Calculated properties

With LAK on r²SCAN geometries, we obtain for a Ga atom (bonded to 5 O; to 4 O without the defect; 2.56 Å from the defect) at interstitial H (charge -1; as a hydroxyl; nearest metals Ga at 2.6 Å, Ga at 2.6 Å, Ga at 2.8 Å, Ga at 2.8 Å and Ga at 2.9 Å) in amorphous Ga2O3 (remark: such values missed their lab check; a learned potential made the glass; metals trap two of the electrons, and in HSE06 such forms are almost never as stable as charge +1) a nuclear quadrupole coupling constant C_Q of ⁷¹Ga of 15.5 MHz.
Calculations on a Ga atom (bonded to 4 O; 2.82 Å from the defect) at interstitial H (charge +1; as a hydroxyl; nearest metals Ga at 2.4 Å, Ga at 2.7 Å, Zn at 2.7 Å, Ga at 2.8 Å and Ga at 3.2 Å) in amorphous form of InGaZnO4 with HSE06 on r²SCAN geometries (remark: such values missed their lab check; a learned potential made the glass; includes a lasting rearrangement of the glass) yield a nuclear quadrupole coupling constant C_Q of ⁷¹Ga of 22.5 MHz.
With LAK on r²SCAN geometries, we obtain for a Ga atom (bonded to 4 O; 3.46 Å from the defect) at interstitial H (charge -1; as H on metal; nearest metals Zn at 1.7 Å, Ga at 1.9 Å, Zn at 2.6 Å, Ga at 2.9 Å and In at 3.0 Å) in amorphous In-Ga-Zn oxide (In:Ga:Zn = 1:2:1) (remark: such values missed their lab check; a learned potential made the glass; usually not the lowest form at this charge; includes a lasting rearrangement of the glass; the sign means little, as η is near 1) a nuclear quadrupole coupling constant C_Q of ⁷¹Ga of -14.2 MHz.
With HSE06 on r²SCAN geometries, we obtain for a Ga atom (bonded to 5 O; 3.36 Å from the defect) at an O vacancy holding one H (charge -1; as H on metal; the missing O was bonded to 3 In and 1 Zn; nearest metals In at 2.2 Å, In at 2.2 Å, Zn at 2.3 Å, In at 2.3 Å and Ga at 3.2 Å) in a-In–Ga–Zn–O with cation ratio In:Ga:Zn = 4:2:3 (remark: such values missed their lab check; a learned potential made the glass; it may ionize in a larger cell; metals trap two of the electrons, and in HSE06 such forms are almost never as stable as charge +1) a nuclear quadrupole coupling constant C_Q of ⁷¹Ga of 11.7 MHz.